Calculated properties

Within r²SCAN+rVV10//rev-vdW-DF2, the reaction Al(acac)I2* → Al(acac)I* + I* on Al/Sc-terminated Al3Sc(111) (acac: acetylacetonate) (remark: the same calculation in rev-vdW-DF2 missed its lab check) is found to have an energy barrier for the surface reaction from the adsorbed initial state of 0.18 eV and an apparent activation energy relative to the gas-phase reactant of -2.11 eV.

Within HSE06, a substitutional ruthenium impurity at the gallium site in Al₇GaN₈ (Cm, No. 8) (ordered phase of the alloy) (remark: less sure for a partly filled d or f shell; the host's gap may be too narrow) is found to have a (−/2−) charge transition level above the VBM of 4.21 eV and a (−/2−) charge transition level below the CBM of 1.02 eV.

Within scalar-relativistic r²SCAN, an isolated pair of neutral Be and Hf atoms (lowest electronic state found) is found to have an energy difference ΔE between the second-lowest and lowest electronic configurations found at a separation of 1.5 Å of 0.82 eV, an energy difference ΔE between the second-lowest and lowest electronic configurations found at a separation of 1.6 Å of 0.51 eV, an energy difference ΔE between the second-lowest and lowest electronic configurations found at a separation of 2 Å of 0.17 eV and an energy difference ΔE between the second-lowest and lowest electronic configurations found at a separation of 2.2 Å of 0.16 eV.

Within one-shot HSE06 on r²SCAN+rVV10 orbitals and geometries, an unsupported w-AlN(112̄0) film (P6_3mc, 10 cation layers) (biaxial strain ε = +2%, bare surfaces) (remark: not checked against measurements) is found to have a surface energy (mean of both faces, relative to the equally strained crystal) of 2.31 J/m^2, an energy relative to the bulk wurtzite (P63mc) phase without strain of 421.1 meV per cation and an energy of the equally strained crystal that it was cut from relative to the bulk wurtzite (P63mc) phase without strain of 21.3 meV per cation.

Within r2SCAN, an In atom (bonded to 5 O at 2.06 to 2.15 Å) in non-crystalline In–Ga–Zn oxide with [In]:[Ga]:[Zn] = 1:1:4 (undefected host, quenched structure no. 4) (remark: such values missed their lab check, which had only other elements; a learned potential made the glass) is found to have a nuclear quadrupole interaction constant C_Q(¹¹⁵In) of 201 MHz and an asymmetry parameter of the nuclear quadrupole interaction of 0.53.

Within HSE06 on r²SCAN geometries, an H atom (neighbours Zn at 1.59 Å (which has 3 O), In at 2.18 Å (5 O); nearest O at 2.54 and 2.83 Å) at an O vacancy holding two H (charge 0; as two H on metals; the missing O was bonded to 2 In, 1 Ga and 1 Zn; nearest metals Zn at 1.9 Å, In at 2.2 Å, Ga at 2.3 Å, In at 2.6 Å and Zn at 3.1 Å) in non-crystalline In–Ga–Zn oxide with [In]:[Ga]:[Zn] = 2:1:2 (remark: such values missed their lab check, which had only other elements; a learned potential made the glass; includes a lasting rearrangement of the glass) is found to have a ²H C_Q of 0.071 MHz and an asymmetry parameter of the nuclear quadrupole interaction of 0.04.

the decomposition of C₂H₅* into CH₃CH* and H* over Ni/Si-terminated NiSi(010) (lattice constants ordered b < a < c) was studied in rev-vdW-DF2, where its length of the breaking C-H bond in the transition state equals 1.87 Å, its magnitude of the imaginary frequency at the transition state in the rigid-slab approximation equals 765 cm⁻¹, its net charge on the adsorbate at the saddle point (Bader partitioning) equals -1.14 e and its zero-point energy contribution to the forward activation barrier equals -0.18 eV.

Interstitial N next to interstitial O in 4H-SiC (P63mc) (4H polytype, charge +1, Cs symmetry, atom: the defect's N, with 2 C and 1 Si as neighbours) was studied in r2SCAN, where its on-site force constant along the stiffest axis (all other atoms fixed) equals 71.2 eV/Å², its self-force constant along the middle principal axis with the rest of the lattice frozen equals 36.6 eV/Å² and its self-force constant along the softest principal axis with the rest of the lattice frozen equals 1.52 eV/Å².

Be-substituted ZnO in the layered hexagonal phase, kept flat, with Be at 25% cation-site occupancy (no applied stress, one SQS realization with cell contents Zn₃₆Be₁₂O₄₈) was studied in r²SCAN+rVV10, where its ECN of Zn equals 4.0, its mean bond length around Zn equals 1.980 Å, its ECN of Be equals 3.0, its mean bond length around Be equals 1.608 Å, its ECN of O equals 2.8 and its mean bond length around O equals 1.793 Å.

Within rev-vdW-DF2, RuF₅* + AlCl₃* -> AlCl₃F* + RuF₄* on Al-terminated RuAl (100) (remark: this method missed its lab check) is found to have an E_act vs. separately adsorbed reactants of 0.63 eV.

The band of the antisymmetric C-H stretch of CH3 bonded to O (2 modes per cell) at the reacting site after the step O-H* + Hf(MeCp)2Me(OMe) → O-Hf(MeCp)2(OMe)* + CH4 on α-cristobalite SiO₂(101) surface with 4.9 single silanol groups per nm² (cell area 1.6 nm²) was studied in rev-vdW-DF2 (remark: the product may have lower forms), where its d_avg of the bonds involved in the stretching mode equals 1.104 Å.

Within rev-vdW-DF2, the reaction SiHI2* → SiI2* + H* on Si-terminated ZrSi2(021) (axes c < a < b) is found to have a length of the breaking Si-H bond in the transition state of 2.23 Å, a magnitude of the imaginary frequency at the transition state in the rigid-slab approximation of 22 cm⁻¹, a net charge on the adsorbate at the saddle point (Bader partitioning) of -0.79 e and a zero-point energy contribution to the forward activation barrier of -0.07 eV.

A defect pair of substitutional silicon and hydrogen at an interstitial site in diamond-cubic Ge (at the measured lattice, charge +1, C3v symmetry, local vibrational mode: the 2nd highest of 4, 2-fold degenerate) was studied in r2SCAN, where its kinetic energy distribution (KED) fraction for the Si atom in the defect equals 0.75, its kinetic energy distribution (KED) fraction for the H atom in the defect equals 0.07, its fraction of the mode's kinetic energy on a Ge atom 2.38 Å from the defect's Si atom (largest fraction among 3 such atoms) equals 0.06, its 2nd largest fractional contribution to the mode kinetic energy among the 3 Ge neighbours 2.38 Å away from the Si of the defect equals 0.06 and its fraction of the mode's kinetic energy on a Ge atom 2.38 Å from the defect's Si atom (3rd largest fraction among 3 such atoms) equals 0.06.

An O atom (bonded to 1 In and 3 Zn; 3.40 Å from the defect) at an O vacancy (charge +2; the missing O was bonded to 2 Ga and 2 Zn; nearest metals Zn at 2.4 Å, Ga at 2.4 Å, Zn at 2.5 Å, Ga at 3.0 Å and Zn at 3.1 Å) in non-crystalline In–Ga–Zn oxide with [In]:[Ga]:[Zn] = 1:3:6 was studied in r2SCAN (remark: such values missed their lab check; a learned potential made the glass), where its nuclear quadrupole coupling constant C_Q of ¹⁷O equals 2.62 MHz and its asymmetry parameter of the nuclear quadrupole interaction equals 0.77.

NH₃ adsorbed on the hydrogen-terminated Si₀.₅Ge₀.₅(100) surface with a (2×1) dimer reconstruction and a single H on each dimer atom (molecular adsorption, coverage 0.82 nm⁻²) was studied in rev-vdW-DF2//r²SCAN+rVV10 (remark: not checked against measurements; one random arrangement of the alloy), where its adsorption energy, defined as E(adsorbate/surface) − E(surface) − E(free adsorbate) equals -0.25 eV.

Within r2SCAN, a Ga atom (bonded to 4 O; 3.82 Å from the defect) at interstitial H (charge +1; as a hydroxyl; nearest metals Zn at 2.5 Å, Zn at 2.5 Å, In at 2.7 Å, Ga at 3.0 Å and Ga at 3.0 Å) in a-InGaZnO₄ (cooling rate 270 K/ps) (remark: such values missed their lab check; a learned potential made the glass) is found to have a ⁷¹Ga NMR quadrupolar coupling parameter C_Q of 8.0 MHz and an asymmetry parameter of the nuclear quadrupole interaction of 0.67.

Er on Hf's site in monoclinic HfO2 (P21/c) was studied in r²SCAN with HSE06 band edges (remark: this method missed its lab check), where its highest thermodynamically stable charge state equals 1 e and its lowest stable charge state equals -1 e.

H2 adsorbed on Cu2O(100) with 5.6 bridging OH per nm² (a model of copper's native oxide), carrying the product of Mo(CO)6 → Mo(CO)5* + CO (1.43 nm² cell) was studied in transition-state theory on r²SCAN+rVV10 (remark: not checked against measurements), where its Arrhenius activation energy for molecular desorption (250 °C) equals 0.00 eV, its log10 of the frequency factor for molecular desorption in s⁻¹ at 250 °C equals 12.1, its log10(k_des/s⁻¹) for molecular desorption at 150 °C equals 12.0, its log10(k_des/s⁻¹) for molecular desorption at 250 °C equals 12.0, its log10(k_des/s⁻¹) for molecular desorption at 350 °C equals 12.0 and its log10(k_des/s⁻¹) for molecular desorption at 450 °C equals 12.0.

Within rev-vdW-DF2, the band of the symmetric Si-H stretch of SiH3 bonded to Si (one mode per cell) at the reacting site after the step Si2H6(g) → Si2H5* + H* (at the two atoms of one dimer (bare Si and bare Si)) on otherwise H-covered Si(001)-2×1 (2.4 nm² cell) (remark: the product may have lower forms) is found to have a d_avg of the bonds involved in the stretching mode of 1.497 Å.

antipolar orthorhombic (Pbca) Hf0.5Zr0.5O2 with La on 6.25% of the cation sites, Ti on 3.12% of the cation sites and compensating vacancies on 1.56% of the O sites (stress-free, one quasi-random Zr15Hf14La2TiO63 cell) was studied in LDA (remark: not checked against measurements), where its smallest of the three pseudocubic lattice parameters equals 4.992 Å, its intermediate pseudocubic lattice constant equals 5.053 Å and its longest pseudocubic lattice constant equals 5.207 Å.

Within r²SCAN+rVV10, NH3 adsorbed on GaN(0001), with NH2 on three in four of the top Ga atoms and NH3 on the rest (molecular adsorption, coverage 0.95 nm⁻²) (remark: the slab has an unscreened polarization field) is found to have a closest-contact distance between adsorbate N and surface H atoms not bonded to each other of 2.43 Å and a largest adsorption-induced change in N-H bond length of 0.001 Å.

Within r²SCAN+rVV10, pseudomorphic Mo on Pd(100) is found to have a biaxial coherency strain relative to the film's own unstrained body-centered cubic (100) plane (positive in tension) of -12.5 % and an ε_∥ relative to fcc (100) at the same atomic volume (+ tensile, − compressive) of -1.8 %.

Within HSE06, polar orthorhombic (Pca21) HfO₂ with Ca on 6.25% of the cation sites and compensating vacancies on 3.12% of the O sites (zero stress, single Hf₃₀Ca₂O₆₂ SQS, single domain, axis 1 ∥ long axis, axis 3 ∥ P (fluorite reference)) (remark: not checked against measurements) is found to have a C44 of 89 GPa, a C55 of 75 GPa and a C66 of 110 GPa.

A substitutional arsenic impurity at the tin site in rutile SnO₂ (P4₂/mnm, No. 136) (1×10²⁰ cm⁻³ of defects in the +1 charge state, neglecting phonon-carrier scattering) was studied in PBEsol (partly with r²SCAN force constants) + T-matrix and Boltzmann transport (remark: the same calculation in r2SCAN missed its lab check on dopants that give free carriers; the defect's scattering is probably a little low), where its mean defect-induced phonon scattering rate at 1.5 THz equals 0.45 ns⁻¹, its mean defect-induced phonon scattering rate at 2 THz equals 1.7 ns⁻¹, its mean defect-induced phonon scattering rate at 3 THz equals 25 ns⁻¹, its mean defect-induced phonon scattering rate at 4 THz equals 36 ns⁻¹, its mean defect-induced phonon scattering rate at 6 THz equals 55 ns⁻¹ and its mean defect-induced phonon scattering rate at 8 THz equals 110 ns⁻¹.